Computed values

Within r²SCAN+rVV10, Br5 S3 Sb3 Sr1 [P1] is found to have a mean atomic volume of 28 Å^3/atom.

Within r²SCAN+rVV10, Hf6 N7 Na2 [R$\bar{3}$m] is found to have a mean atomic volume of 13 Å^3/atom.

Within DFT-r2SCAN, Ag3 Se4 V1 [P$\bar{4}$3m] is found to have a mean atomic volume of 29 Å^3/atom.

Al10 Ca2 Ga4 O32 Sr10 Te1 [I$\bar{4}$] was studied in DFT-r2SCAN, where its mean atomic volume equals 16 Å^3/atom.